Computed values

bixbyite Y2O3, vacancy–vacancy defect pair (V_O–V_O), charge +1, spin 1/2, about C2 symmetry, nucleus: Y with 4 O at 2.23 to 2.24 Å, with the most spin by PBEsol on HSE06 geometries (remark: hardly checked against measurements for such a metal; the orbital term is left out, and may be large; the isotropic part lacks core polarization) -> A_iso(⁸⁹Y) 7.22 MHz, ⁸⁹Y dipolar hyperfine coupling constant T (A∥ = A_iso + 2T) -6.06 MHz